Simulation summary

Crystal	Space group	Case	Method	Ionization potential (IP) [eV]	measured
ordered TlSn$_{0.5}$Ge$_{0.5}$Te$_{2}$	#121	(1 1 0)-oriented surface	r2SCAN meta-GGA	3.92	-
Na$_{2}$CoAlO$_{4}$	#74	(1 1 0)-oriented surface, nonmagnetic calculation	r2SCAN meta-GGA	4.22	-
GaVO$_{4}$	#152	(01$\bar{1}$2)-oriented surface	r2SCAN meta-GGA	8.26	-
NiFe$_{2}$O$_{4}$	#51	(0 0 1)-oriented surface	r2SCAN+U	7.41	-
Ca$_{4}$TiAs$_{4}$	#218	(1 1 0)-oriented surface	r2SCAN meta-GGA	3.22	-
LiNiOF	Pmc21	(120) surface	r2SCAN+U	4.58	-
orthorhombic-I HfO$_{2}$	-	(2 1 1)-oriented surface	r2SCAN meta-GGA	7.05	-
ScSiCN	#186	(10$\bar{1}$0)-oriented surface	r2SCAN meta-GGA	4.66	-
TeO$_{2}$	#14	(1 0 $\bar{1}$)-oriented surface	r2SCAN+D4	6.07	-
Na$_{2}$Cd$_{3}$S$_{6}$	#5	(0 0 1)-oriented surface	r2SCAN+rVV10	4.39	-
SrTe	#129	(1 0 1)-oriented surface	r2SCAN+rVV10	4.34	-
CdCr$_{3}$S$_{4}$	#31	(0 1 0)-oriented surface	r2SCAN meta-GGA	4.60	-
NbO(AsO$_{4}$)	#85	(0 0 1)-oriented surface	r2SCAN meta-GGA	9.30	-
BaCO$_{3}$	#189	(10$\bar{1}$0)-oriented surface	r2SCAN meta-GGA	4.53	-
MgZn3Se4	Pmn21	(110) surface	r2SCAN meta-GGA	6.33	-
Cu$_{2}$ReCl$_{6}$	#163	(0001)-oriented surface	r2SCAN+rVV10	6.03	-
CsMn$_{4}$AsS$_{3}$	#63	(0 1 0)-oriented surface	r2SCAN meta-GGA	3.02	-
NaSrP	#62	(2 1 0)-oriented surface	r2SCAN meta-GGA	3.81	-
2H-BaMnO$_{3}$	#194	(10$\bar{1}$0)-oriented surface	r2SCAN meta-GGA	4.22	-
Ge$_{3}$As$_{2}$Se$_{6}$	#166	(0001)-oriented surface	r2SCAN+D4	5.01	-
BaFe$_{2}$As$_{2}$	#139	(0 0 1)-oriented surface	r2SCAN meta-GGA	1.17	-
Ba$_{2}$Si(BF$_{4}$)$_{2}$F$_{6}$	#12	(0 0 1)-oriented surface	r2SCAN meta-GGA	10.76	-
ScOBr	#198	(1 1 0)-oriented surface	r2SCAN+D4	7.20	-
CdBr$_{2}$Cl$_{3}$	#2	(1 $\bar{1}$ 0)-oriented surface	r2SCAN+rVV10	6.65	-
wurtzite CdTe	P63mc	(11-20) surface	r2SCAN meta-GGA	5.57	CdTe (F-43m): ionisation energy 5.9 eV (sum of gap and electron affinity)
Sr$_{2}$RhO$_{5}$	#19	(0 0 1)-oriented surface	r2SCAN meta-GGA	4.37	-
Y$_{3}$SiN$_{4}$F	#186	(10$\bar{1}$0)-oriented surface	r2SCAN meta-GGA	4.06	-
tetragonal MgF$_{2}$	-	(1 1 0)-oriented surface	r2SCAN+rVV10	9.28	-
La$_{4}$SbO$_{4}$I	#10	(1 1 $\bar{1}$)-oriented surface	r2SCAN+D4	3.40	-
CsFeO$_{2}$	#46	(1 1 0)-oriented surface	r2SCAN+U	3.11	-
CsRbKAuPb$_{3}$Sn	#11	(1 1 0)-oriented surface	r2SCAN+rVV10	2.53	-
MnFeTe2	Pmma	(011) surface	r2SCAN+rVV10	4.86	-